Q: What does DFT (r2SCAN) give for Zr2MoSi2 (P4/mbm, no. 127)?
A: The elongation of the Wulff shape is 1, the flatness of the equilibrium crystal shape is 1, the Wulff-shape surface energy Σγ_hkl A_hkl/ΣA_hkl is 2.244 J/m², the 5 nm particle formation energy is -0.542 eV/atom and the sphericity of the equilibrium crystal shape is 0.96.

Task: estimate the DFT (r2SCAN) result for Sc2BiO (P4/nmm, no. 129).
Answer: elongation of the Wulff shape 1, flatness of the equilibrium crystal shape 1.464, fractional area of the dominant set of symmetry-equivalent faces on the Wulff polyhedron 38 %, Wulff-shape surface energy Σγ_hkl A_hkl/ΣA_hkl 0.74 J/m², 5 nm particle formation energy -1.888 eV/atom and sphericity of the equilibrium crystal shape 0.89

Task: estimate the DFT (r2SCAN) result for V2InC (P63/mmc, no. 194).
Answer: elongation of the Wulff shape 1.05, flatness of the equilibrium crystal shape 1, fractional area of the dominant set of symmetry-equivalent faces on the Wulff polyhedron 43 %, Wulff-shape surface energy Σγ_hkl A_hkl/ΣA_hkl 1.825 J/m², 5 nm particle formation energy -0.242 eV/atom and sphericity of the equilibrium crystal shape 0.92

Q: What does r2SCAN+rVV10 give for Mn2NbS6 (C2/m)?
A: The elongation of the Wulff shape is 1.243, the flatness of the equilibrium crystal shape is 2.8, the fractional area of the dominant set of symmetry-equivalent faces on the Wulff polyhedron is 56 %, the Wulff-shape surface energy Σγ_hkl A_hkl/ΣA_hkl is 0.34 J/m², the 5 nm particle formation energy is -0.831 eV/atom and the sphericity of the equilibrium crystal shape is 0.75.

Q: What does DFT (r2SCAN) give for Ca4Ir6O19 (I23, no. 197)?
A: The elongation of the Wulff shape is 1, the flatness of the equilibrium crystal shape is 1, the Wulff-shape surface energy Σγ_hkl A_hkl/ΣA_hkl is 1.058 J/m², the 5 nm particle formation energy is -1.415 eV/atom and the sphericity of the equilibrium crystal shape is 0.94.

Task: estimate the r2SCAN+rVV10 result for K2Y4Cu4Se9 (C2/m).
Answer: elongation of the Wulff shape 1.03, flatness of the equilibrium crystal shape 1.184, fractional area of the dominant set of symmetry-equivalent faces on the Wulff polyhedron 47 %, Wulff-shape surface energy Σγ_hkl A_hkl/ΣA_hkl 0.57 J/m², 5 nm particle formation energy -1.392 eV/atom and sphericity of the equilibrium crystal shape 0.87

Q: What does DFT (r2SCAN) give for ScS2 (C2/m, no. 12)?
A: The elongation of the Wulff shape is 1.3, the flatness of the equilibrium crystal shape is 1.2, the fractional area of the dominant set of symmetry-equivalent faces on the Wulff polyhedron is 52 %, the Wulff-shape surface energy Σγ_hkl A_hkl/ΣA_hkl is 0.473 J/m², the 5 nm particle formation energy is -1.677 eV/atom and the sphericity of the equilibrium crystal shape is 0.83.

Task: estimate the r2SCAN+rVV10 result for GaGe2Sb (I-42d, no. 122).
Answer: elongation of the Wulff shape 1, flatness of the equilibrium crystal shape 1.06, fractional area of the dominant set of symmetry-equivalent faces on the Wulff polyhedron 54 %, Wulff-shape surface energy Σγ_hkl A_hkl/ΣA_hkl 0.841 J/m², 5 nm particle formation energy 0.179 eV/atom and sphericity of the equilibrium crystal shape 0.95

Q: What does r2SCAN+U give for spinel ZnIn2O4?
A: The elongation of the Wulff shape is 1, the flatness of the equilibrium crystal shape is 1, the Wulff-shape surface energy Σγ_hkl A_hkl/ΣA_hkl is 1.27 J/m², the 5 nm particle formation energy is -1.713 eV/atom and the sphericity of the equilibrium crystal shape is 0.946.

Q: What does r2SCAN+rVV10 give for AgZn2GaSe4 (I-42m, no. 121)?
A: The elongation of the Wulff shape is 1, the flatness of the equilibrium crystal shape is 1.01, the fractional area of the dominant set of symmetry-equivalent faces on the Wulff polyhedron is 57 %, the Wulff-shape surface energy Σγ_hkl A_hkl/ΣA_hkl is 0.52 J/m², the 5 nm particle formation energy is -0.564 eV/atom and the sphericity of the equilibrium crystal shape is 0.92.

Task: estimate the DFT (r2SCAN) result for Ca5Ga2N4 (Cmce, no. 64).
Answer: elongation of the Wulff shape 1.07, flatness of the equilibrium crystal shape 1.33, fractional area of the dominant set of symmetry-equivalent faces on the Wulff polyhedron 30 %, Wulff-shape surface energy Σγ_hkl A_hkl/ΣA_hkl 0.87 J/m², 5 nm particle formation energy -0.802 eV/atom and sphericity of the equilibrium crystal shape 0.88

Q: What does r2SCAN+rVV10 give for InPb2Sb (I-42d, no. 122) (remark: with most of the surface rearranged)?
A: The elongation of the Wulff shape is 1.05 and the flatness of the equilibrium crystal shape is 1.

Q: What does r2SCAN+rVV10 give for cubic BAs?
A: The elongation of the Wulff shape is 1, the flatness of the equilibrium crystal shape is 1, the Wulff-shape surface energy Σγ_hkl A_hkl/ΣA_hkl is 1.82 J/m², the 5 nm particle formation energy is 0.078 eV/atom and the sphericity of the equilibrium crystal shape is 0.954.

Q: What does DFT (r2SCAN) give for Zr3NbC4 (R-3m, no. 166)?
A: The elongation of the Wulff shape is 1, the flatness of the equilibrium crystal shape is 1, the Wulff-shape surface energy Σγ_hkl A_hkl/ΣA_hkl is 1.583 J/m², the 5 nm particle formation energy is -0.737 eV/atom and the sphericity of the equilibrium crystal shape is 0.81.

Task: estimate the DFT (r2SCAN) result for ScTiN2 (R-3m, no. 166).
Answer: elongation of the Wulff shape 1.01, flatness of the equilibrium crystal shape 1, fractional area of the dominant set of symmetry-equivalent faces on the Wulff polyhedron 100 %, Wulff-shape surface energy Σγ_hkl A_hkl/ΣA_hkl 1.41 J/m², 5 nm particle formation energy -1.931 eV/atom and sphericity of the equilibrium crystal shape 0.81

Q: What does DFT (r2SCAN) give for ScHf5 (P-62m, no. 189)?
A: The elongation of the Wulff shape is 1.08, the flatness of the equilibrium crystal shape is 1, the fractional area of the dominant set of symmetry-equivalent faces on the Wulff polyhedron is 42 %, the Wulff-shape surface energy Σγ_hkl A_hkl/ΣA_hkl is 1.90 J/m², the 5 nm particle formation energy is 0.328 eV/atom and the sphericity of the equilibrium crystal shape is 0.96.

Task: estimate the r2SCAN+rVV10 result for Y4AlSe3 (Pm-3m).
Answer: elongation of the Wulff shape 1, flatness of the equilibrium crystal shape 1, Wulff-shape surface energy Σγ_hkl A_hkl/ΣA_hkl 0.826 J/m² and 5 nm particle formation energy -1.468 eV/atom

Q: What does r2SCAN+rVV10 give for Li6TlPb (R-3m, no. 166)?
A: The elongation of the Wulff shape is 1, the flatness of the equilibrium crystal shape is 1, the Wulff-shape surface energy Σγ_hkl A_hkl/ΣA_hkl is 0.719 J/m², the 5 nm particle formation energy is -0.212 eV/atom and the sphericity of the equilibrium crystal shape is 0.96.

Q: What does DFT (r2SCAN) give for delta-Pd2Al3 (P-3m1)?
A: The elongation of the Wulff shape is 1.08, the flatness of the equilibrium crystal shape is 1, the Wulff-shape surface energy Σγ_hkl A_hkl/ΣA_hkl is 1.46 J/m², the 5 nm particle formation energy is -0.616 eV/atom and the sphericity of the equilibrium crystal shape is 0.92.

Q: What does r2SCAN+rVV10 give for HgTl6 (R-3, no. 148)?
A: The elongation of the Wulff shape is 1.04, the flatness of the equilibrium crystal shape is 1, the fractional area of the dominant set of symmetry-equivalent faces on the Wulff polyhedron is 29 %, the Wulff-shape surface energy Σγ_hkl A_hkl/ΣA_hkl is 0.48 J/m², the 5 nm particle formation energy is 0.112 eV/atom and the sphericity of the equilibrium crystal shape is 0.96.

Task: estimate the DFT (r2SCAN) result for Gd3CdO (Pm-3m, no. 221).
Answer: elongation of the Wulff shape 1, flatness of the equilibrium crystal shape 1, Wulff-shape surface energy Σγ_hkl A_hkl/ΣA_hkl 1.015 J/m², 5 nm particle formation energy -1.191 eV/atom and sphericity of the equilibrium crystal shape 0.96

Q: What does DFT (r2SCAN) give for ScV2O4 (I41/amd, no. 141) (remark: with most of the surface rearranged)?
A: The elongation of the Wulff shape is 1.18, the flatness of the equilibrium crystal shape is 1, the fractional area of the dominant set of symmetry-equivalent faces on the Wulff polyhedron is 50 %, the Wulff-shape surface energy Σγ_hkl A_hkl/ΣA_hkl is 1.483 J/m², the 5 nm particle formation energy is -2.812 eV/atom and the sphericity of the equilibrium crystal shape is 0.91.

Q: What does DFT (r2SCAN) give for Ta2Nb3B6 (Cmmm, no. 65)?
A: The elongation of the Wulff shape is 1.03, the flatness of the equilibrium crystal shape is 1.03, the Wulff-shape surface energy Σγ_hkl A_hkl/ΣA_hkl is 3.14 J/m², the 5 nm particle formation energy is -0.585 eV/atom and the sphericity of the equilibrium crystal shape is 0.94.

Q: What does r2SCAN+rVV10 give for LiBa2Zn16 (R3m)?
A: The elongation of the Wulff shape is 1, the flatness of the equilibrium crystal shape is 1.042, the fractional area of the dominant set of symmetry-equivalent faces on the Wulff polyhedron is 31 %, the Wulff-shape surface energy Σγ_hkl A_hkl/ΣA_hkl is 0.94 J/m², the 5 nm particle formation energy is -0.037 eV/atom and the sphericity of the equilibrium crystal shape is 0.96.

Task: estimate the r2SCAN+rVV10 result for Pr4SbSe3 (Cmmm).
Answer: elongation of the Wulff shape 1, flatness of the equilibrium crystal shape 1.003, Wulff-shape surface energy Σγ_hkl A_hkl/ΣA_hkl 0.68 J/m², 5 nm particle formation energy -1.783 eV/atom and sphericity of the equilibrium crystal shape 0.81